Compound  Symmetry  Method  Volume per atom [Å^3/atom]
GeInBiSe  P3m1  HSE06+D3  30.7
tetragonal SnSiO₄  I4̄m2, no. 119  SevenNet-l3i5 (machine-learned potential)  11.6